Within r2SCAN meta-GGA, a (103)-oriented surface of UNi2Si2 (I4/mmm) (slab: large) is found to have an adsorption energy of OH by r2SCAN of -1.19 eV.
Within r2SCAN meta-GGA, a (110)-oriented surface of Ti2CrRh (P4/mmm) is found to have an adsorption energy of OH by r2SCAN of -2.48 eV, an adsorption energy of Cl by r2SCAN of -2.71 eV and an adsorption energy of Cl less that of OH by r2SCAN of -0.223 eV.
The (010) surface of Ta3GaC (Cmcm) (slab: large) was studied in r2SCAN meta-GGA, where its adsorption energy of OH by r2SCAN equals -1.586 eV.
The (110) surface of CuBe2 (Fd-3m) (slab: large) was studied in r2SCAN meta-GGA, where its adsorption energy of OH by r2SCAN equals -1.72 eV, its adsorption energy of OOH by r2SCAN equals 2.03 eV and its adsorption energy of OH less that of OOH by r2SCAN equals -3.744 eV.
Ni2Zn5 (P4/mbm) was studied in r2SCAN meta-GGA, where its adsorption energy of OH by r2SCAN equals -0.80 eV, its adsorption energy of Cl by r2SCAN equals -1.58 eV and its adsorption energy of Cl less that of OH by r2SCAN equals -0.785 eV.
Y3Ni2Cu9 (Immm) was studied in r2SCAN meta-GGA (remark: −1.38 eV and −1.92 eV on other faces), where its adsorption energy of OH by r2SCAN equals -2.19 eV.